First-principles data

* diamond cubic Si, substitutional copper impurity, charge 0, spin 1/2, about Cs symmetry, nucleus: Si with 4 Si at 2.36 to 2.37 Å, 3.87 Å from the atom with the most spin, mean of 2 alike: HSE06 (remark: not the lowest state that a search found; not HSE06's ground state; may be spin-contaminated; sensitive to the k-mesh) net spin within the atom's Voronoi cell 0.025 electrons, spin-up minus spin-down s occupation in the atom's PAW sphere 0.002 electrons, p contribution to the site's PAW-sphere spin magnetisation 0.011 electrons, d-orbital spin population in the atom's PAW sphere 0.001 electrons
* baddeleyite-type HfO2, complex of a fluorine-for-oxygen substitution and a nitrogen-for-oxygen substitution, charge -1, spin 1/2, on the O site with 4 Hf at a mean 2.20 Å and the O site with 3 Hf at a mean 2.08 Å, about C1 symmetry, nucleus: Hf with 7 O at 2.04 to 2.24 Å, 3.53 Å from the atom with the most spin: r2SCAN on HSE06 geometries net spin within the atom's Voronoi cell 0.013 electrons
* 4H-SiC, oxygen in an interstitial position, 4H polytype, charge +1, spin 1/2, about Cs symmetry, nucleus: Si with 4 C at 1.81 to 1.87 Å, 1.81 Å from the atom with the most spin, mean of 2 alike: PBEsol on HSE06 geometries net spin within the atom's Voronoi cell 0.012 electrons
* α-quartz SiO2, native silicon interstitial, charge +3, spin 1/2, about C1 symmetry, nucleus: Si with 3 O at 1.58 to 1.78 Å and 1 Si at 2.61 Å, part of the defect and with the most spin: r2SCAN on HSE06 geometries (remark: this charge is never the stable one) net spin within the atom's Voronoi cell 0.628 electrons
* β-Si3N4 (#176), complex of a magnesium-for-silicon substitution and an oxygen-for-nitrogen substitution, charge +1, spin 1, on the N site with 3 Si at a mean 1.74 Å, about C1 symmetry, nucleus: Si with 4 N at 1.71 to 1.74 Å, 1.74 Å from the atom with the most spin: HSE06 net spin within the atom's Voronoi cell 0.001 electrons, spin-up minus spin-down s occupation in the atom's PAW sphere -0.003 electrons, p contribution to the site's PAW-sphere spin magnetisation -0.007 electrons, d-orbital spin population in the atom's PAW sphere 0.006 electrons